Computed values

Si₂GeC [No. 115] by DFT-r2SCAN (remark: doubtful: it includes the strain energy of another functional's geometry) -> energy of mixing from SiGe and SiC in the F-43m structure 458.9 meV/atom
Si4GeC3 [P-43m] by SCAN -> energy of mixing from SiGe and SiC in the F-43m structure 419.4 meV/atom